Simulation summary

Formula  System  Method  Remark  ΔEB(O 1s, initial state) with respect to the pristine-film O average [eV]  Defect-induced initial-state shift in the O 1s binding energy of the same atom [eV]
a-InGaZnO4  O atom (bonded to 2 In, 1 Ga and 1 Zn; 3.35 Å from the defect) at an O vacancy (charge 0; the missing O was bonded to 3 In and 1 Ga; nearest metals In at 1.5 Å, In at 2.1 Å, Ga at 2.5 Å, In at 2.8 Å and Ga at 3.5 Å)  r2SCAN meta-GGA  not checked against measurements; a learned potential made the glass; with the core hole its sign may differ  0.65  -0.10